Calculated properties

Q: What does WC give for the (100) facet of MnNi2Zn (I4/mmm) (7.5 Å film) (remark: doubtful: it includes the strain energy of another functional's geometry)?
A: The surface energy is 2.5 J/m2.

Q: What does HSE06 give for Cu replacing Pt (next to 3 Al and 5 Ru) in Ru3Pt4NiAl4 (Cm) (1 in 12)?
A: The density of states within about 0.4 eV of the Fermi level is 0.469 states/eV per atom.

Task: estimate the mBEEF result for Cd replacing Al (next to 6 Al and 8 Ni) in PtNi2CuAl4 (P4mm) (1 in 16) (remark: doubtful: it includes the strain energy of another functional's geometry).
Answer: substitution energy 1.8 eV

Q: What does PBEsol give for a neutral Ag interstitial in NaAgC2 (P4/mmm) (32-atom cell)?
A: The calculated widest gap near the Fermi level is 0.268 eV and the calculated gap between filled and empty levels is 0.000 eV.

Task: estimate the r2SCAN result for HfFe4Ge2 (P4_2/mnm).
Answer: lattice constant a 7.001 Å and lattice constant c 3.992 Å

Q: What does PBEsol give for LaTiGe (P4/nmm) (remark: doubtful)?
A: The net moment is 0.0 μB/atom.

Q: What does PBEsol give for the (100) facet of VMoRu (P4/nmm) (7.5 Å film)?
A: The density of states within about 0.2 eV of the Fermi level is 0.972 states/eV per atom.

Task: estimate the r2SCAN+D3(BJ)-ATM result for a neutral Zn interstitial in Sr4Zn3Ge (Pmm2) (32-atom cell, from the pure elements).
Answer: defect formation energy 0.5 eV

Q: What does PBEsol give for CoNiCu3Al5 (P4mm)?
A: The volume is 12 Å³/atom.

Q: What does r2SCAN+D4 give for In replacing Au in YbAu4 (C2/m) (1 in 24) (remark: doubtful: the average over energy may be far from the value at the Fermi level itself, and can even change the other way)?
A: The density of states within about 0.4 eV of the Fermi level is 3.010 states/eV per atom.

Task: estimate the revTPSS result for Rh replacing Au in β-Ti3Au (Pm-3n) (1 in 8).
Answer: density of states within about 0.4 eV of the Fermi level 1.146 states/eV per atom

Task: estimate the PBEsol result for ScPtPdZn (I-4m2).
Answer: volume 15 Å³/atom

Task: estimate the PBEsol result for the neutral Ti vacancy (site 5 of 5) in Ti5NbC2N4 (P3m1) (48-atom cell).
Answer: density of states within about 0.4 eV of the Fermi level 0.326 states/eV per atom

Task: estimate the HSE06 result for Ni2Zn2Ge (P-3m1).
Answer: calculated band gap 0.0 eV

Task: estimate the PBEsol result for Ru5Ni2 (R-3m).
Answer: density of states within about 0.2 eV of the Fermi level 1.299 states/eV per atom, shear modulus (Hill average) 158.0 GPa, Young's modulus (Hill average) 402.9 GPa, elastic constant C11 558.5 GPa, elastic constant C12 210.3 GPa and elastic constant C13 144.2 GPa

Task: estimate the r2SCAN result for Au substituting for Ru in Ta2Ru (P-3m1) (1 in 12).
Answer: lattice constant a 4.536 Å, lattice constant c 5.533 Å, mean distance from the doped site to its 8 nearest neighbours 2.818 Å and change in volume per atom 0.755 %